Calculations on a surface Mo atom (bonded to 10 Mo, and to N and Si of the adsorbate; 0.1 Å above the adsorbate-free surface's top heavy atom) beside reacted SiMe2(NMe2)2 (split into C5H15N2Si (on Mo) and CH3 (on Mo)) on pristine molybdenum (110) substrate (at a coverage of 0.89/nm²) with r2SCAN+rVV10 (remark: other products may be lower) yield a shortest bond length Mo-Mo of 2.71 Å, a longest bond length Mo-Mo of 3.17 Å, a bond length Mo-N (to the adsorbate) of 2.29 Å and a bond length Mo-Si (to the adsorbate) of 2.73 Å.